First-principles data

crystal & space group & case & method & mean outward NN displacement Δr around the defect [angstrom] & largest displacement magnitude among host-lattice atoms [angstrom] \\
\hline
Pt2Si3 & P63/mmc & neutral Si vacancy (6-fold site), 40-atom cell & DFT (PBE) & 0.078 & 0.082 \\